First-principles data

## Al3AsP2 (Cm, #8)
GFN1-xTB (tight binding) results
remark: without LO-TO splitting
highest phonon wavenumber at q = 0 (without LO–TO splitting): 407 1/cm

## BaMoO8P2 (C2/m, #12), +0.8% biaxial strain parallel to (001)
PBEsol results
remark: doubtful
D(E) averaged from about 0.4 eV below to about 0.4 eV above EF: 0.240 states/eV per atom
spin polarization near the Fermi level: 99.04 %

## LaO2SeTi (P4/mmm, #123)
r²SCAN results
D(E) averaged from about 0.2 eV below to about 0.2 eV above EF: 0.385 states/eV per atom

## rock-salt KCl (Fm-3m)
GW (G0W0 from LDA) results
calculated E_gap: 8.0 eV
experiment: band gap 8.4 eV (rocksalt)